Calculated properties

formula & space group & case & method & calculated smallest direct gap [eV] \\
\hline
tetragonal Ba$_{2}$Hf$_{3}$O$_{9}$Sr & P4/mmm & under 6 GPa pressure & r2SCAN meta-GGA & 4.502 \\
monoclinic Hg$_{2}$SeTe$_{3}$Zn$_{2}$ & Cm & - & sX-LDA & 0.198 \\